First-principles data

## YAu2GaAl (space group P4/nmm)
r2SCAN results
nearest-neighbour bond length d(Au–Al): 2.44 angstrom
nearest-neighbour bond length d(Au–Ga): 2.59 angstrom
nearest-neighbour bond length d(Y–Au): 3.27 angstrom

## Al1 Ge5 La12 (space group Immm, No. 71)
r2SCAN results
shortest Ge–Ge distance: 2.49 angstrom
nearest-neighbour bond length d(La–Ge): 3.08 angstrom
nearest-neighbour bond length d(La–Al): 3.37 angstrom

## Se2 Sr1 (space group Pnma, No. 62)
r2SCAN+rVV10 results
shortest Se–Se distance: 2.64 angstrom
nearest-neighbour bond length d(Sr–Se): 3.11 angstrom

## As3 Ca2 Ga1 Rh4 (space group P-4m2, No. 115)
r2SCAN results
nearest-neighbour bond length d(Rh–As): 2.39 angstrom
nearest-neighbour bond length d(Rh–Ga): 2.48 angstrom
nearest-neighbour bond length d(Ca–Rh): 3.16 angstrom

## K3PtH5 (space group P4/mbm)
r2SCAN results
nearest-neighbour bond length d(Pt–H): 1.65 angstrom
nearest-neighbour bond length d(K–H): 2.69 angstrom

## LiIn5I6 (space group C2/m)
r2SCAN+rVV10 results
nearest-neighbour bond length d(Li–I): 2.92 angstrom
nearest-neighbour bond length d(In–I): 3.25 angstrom

## As1 C2 In1 Mn4 (space group P-6m2, No. 187)
r2SCAN results
nearest-neighbour bond length d(Mn–C): 1.97 angstrom
nearest-neighbour bond length d(Mn–As): 2.49 angstrom
nearest-neighbour bond length d(Mn–In): 2.87 angstrom

## BiCu2InSe4 (space group I-42m)
r2SCAN+rVV10 results
nearest-neighbour bond length d(Cu–Se): 2.42 angstrom
nearest-neighbour bond length d(In–Se): 2.61 angstrom
nearest-neighbour bond length d(Bi–Se): 2.83 angstrom

## Au7 Ca1 Ga2 Sn2 (space group Cmmm, No. 65)
r2SCAN results
nearest-neighbour bond length d(Au–Ga): 2.65 angstrom
nearest-neighbour bond length d(Au–Sn): 2.77 angstrom
nearest-neighbour bond length d(Ca–Au): 3.02 angstrom

## LaAc4S5 (space group I4/m)
r2SCAN+rVV10 results
nearest-neighbour bond length d(La–S): 2.98 angstrom
nearest-neighbour bond length d(Ac–S): 3.01 angstrom

## Co3 Li7 Mn2 O12 (space group C2/m, No. 12)
r2SCAN+U results
nearest-neighbour bond length d(Mn–O): 1.90 angstrom
nearest-neighbour bond length d(Co–O): 1.92 angstrom
nearest-neighbour bond length d(Li–O): 2.02 angstrom

## ZrTiNi2Ge4 (space group P4mm)
r2SCAN results
nearest-neighbour bond length d(Ni–Ge): 2.37 angstrom
shortest Ge–Ge distance: 2.64 angstrom
nearest-neighbour bond length d(Ti–Ge): 2.73 angstrom
nearest-neighbour bond length d(Zr–Ge): 2.79 angstrom

## Ag1 As1 Se4 Tl2 (space group P1, No. 1)
r2SCAN+rVV10 results
nearest-neighbour bond length d(As–Se): 2.34 angstrom
nearest-neighbour bond length d(Ag–Se): 2.58 angstrom
nearest-neighbour bond length d(Tl–Ag): 3.14 angstrom

## Y4NiTe3 (space group Cmmm)
r2SCAN+rVV10 results
nearest-neighbour bond length d(Y–Ni): 2.74 angstrom
nearest-neighbour bond length d(Y–Te): 3.04 angstrom

## Cd3 I8 Mn1 (space group R-3m, No. 166)
r2SCAN+U+rVV10 results
nearest-neighbour bond length d(Mn–I): 2.93 angstrom
nearest-neighbour bond length d(Cd–I): 2.98 angstrom

## lead titanate (space group C2/c, No. 15)
r2SCAN results
nearest-neighbour bond length d(Ti–O): 1.84 angstrom
nearest-neighbour bond length d(Pb–O): 2.29 angstrom

## C10H14N4S2 (space group P21/c)
r2SCAN+rVV10 results
nearest-neighbour bond length d(C–H): 1.08 angstrom
nearest-neighbour bond length d(C–N): 1.36 angstrom
nearest-neighbour bond length d(C–S): 1.68 angstrom

## Co1 Cu1 Pt1 Ti1 (space group Pmmm, No. 47)
r2SCAN results
nearest-neighbour bond length d(Pt–Cu): 2.58 angstrom
nearest-neighbour bond length d(Ti–Co): 2.58 angstrom

## Au2 Ca3 In3 (space group P-62m, No. 189)
r2SCAN results
nearest-neighbour bond length d(Au–In): 3.05 angstrom
nearest-neighbour bond length d(Ca–Au): 3.05 angstrom

## As1 Ca2 (space group Fm-3m, No. 225)
r2SCAN+rVV10 results
nearest-neighbour bond length d(Ca–As): 3.01 angstrom

## Ga4 La1 Y2 (space group Immm, No. 71)
r2SCAN results
shortest Ga–Ga distance: 2.51 angstrom
nearest-neighbour bond length d(Y–Ga): 3.05 angstrom
nearest-neighbour bond length d(La–Ga): 3.28 angstrom

## AgGaTe2 (space group R3m)
r2SCAN+rVV10 results
nearest-neighbour bond length d(Ga–Te): 2.53 angstrom
nearest-neighbour bond length d(Ag–Te): 2.69 angstrom

## Ag3 Te1 (space group Pm-3m, No. 221)
r2SCAN results
shortest Ag–Ag distance: 3.05 angstrom
nearest-neighbour bond length d(Ag–Te): 3.05 angstrom

## LiTiCoSn (space group F-43m)
r2SCAN results
nearest-neighbour bond length d(Li–Sn): 2.63 angstrom
nearest-neighbour bond length d(Li–Ti): 2.63 angstrom
nearest-neighbour bond length d(Ti–Co): 2.63 angstrom